Simulation summary

CsLi$_2$BiBr$_6$ (R$\bar{3}$, no. 148) by DFT-LDA -> electron effective mass m* 0.72 m₀
(11$\bar{2}$0)-oriented lanthanum lutetium oxide surface (P3m1, no. 156), t$_{film}$ = 3.7 Å by AM05 -> electron affinity 0.90 eV
(101)-oriented PtAu$_4$Cu$_5$ surface (P4/mmm, no. 123), t$_{film}$ = 11.0 Å by r²SCAN (remark: doubtful) -> DOS within ~0.2 eV of E$_F$ 0.378 states/eV per atom
In3GaSe2S2 (P3m1), Sn substituting for In (site 4 of 6), 1 in 18 by MACE-MPA-0+D3(BJ) (machine-learned potential) -> substitutional energy 0.38 eV
(11$\bar{2}$0)-oriented HgGa$_4$Sb$_4$Te surface (R3m, no. 160), t$_{film}$ = 4.4 Å by DFT-LDA (remark: doubtful: it includes the strain energy of another functional's geometry) -> surface energy 0.45 J m⁻²
ScHfZn$_2$ (P4/mmm, no. 123) by r²SCAN -> DOS within ~0.4 eV of E$_F$ 0.679 states/eV per atom
Mg4MnNi7 (P2/m), far pair by DFT-LDA (remark: doubtful) -> spin polarization ratio near the Fermi energy 2.61 %, net μ$_{spin}$ per cell 6.466 μB
WSe$_6$ICl$_6$ (P$\bar{1}$, no. 2) by DFT-LDA -> DOS within ~0.4 eV of E$_F$ 0.553 states/eV per atom
Pt$_2$AuZn$_3$ (P4/mmm, no. 123) by PET-OMat-S (machine-learned potential) -> bulk modulus K 144 GPa
(010)-oriented In$_2$GaAl$_2$As$_5$ surface (Imm2, no. 44), t$_{film}$ = 4.1 Å by DFT-LDA (remark: doubtful: it includes the strain energy of another functional's geometry) -> surface energy 0.66 J m⁻²
Pt$_4$Pd$_5$In$_4$ (P$\bar{1}$, no. 2), Ga$_{In}$, 1 out of 8 by r2SCAN+SOC (remark: doubtful: it includes the strain energy of another functional's geometry) -> substitutional energy -0.03 eV
In$_2$Al$_2$N$_3$As (Pm, no. 6), V$_{Al}^{0}$ (site 3 of 4), 32 atoms per supercell by GGA-PBEsol (remark: doubtful) -> DOS within ~0.4 eV of E$_F$ 0.166 states/eV per atom
D022 tantalum trialuminide, Mn$_{Ta}$, doped with 11.1% manganese by HSEsol -> DOS within ~0.4 eV of E$_F$ 0.142 states/eV per atom, spin polarization ratio near the Fermi energy -7.03 %, net μ$_{spin}$ per cell 2.655 μB, largest on-site spin moment 3.551 μB
L12 titanium trialuminide (Pm$\bar{3}$m, no. 221), Mg$_{Al}$, 1 out of 24 by GGA-PBEsol -> DOS within ~0.4 eV of E$_F$ 0.551 states/eV per atom
Zr$_4$CoNi$_3$Ge$_4$ (I$\bar{4}$2m, no. 121) by SevenNet-0 (machine-learned potential) -> transverse acoustic velocity v$_T$ in polycrystalline form 2.157 km/s, Debye temperature (elastic) 288.6 K
ScMnSi (P4/nmm, no. 129) by DFT-LDA -> DOS within ~0.2 eV of E$_F$ 0.757 states/eV per atom, spin polarization ratio near the Fermi energy -19.32 %, largest on-site spin moment 2.159 μB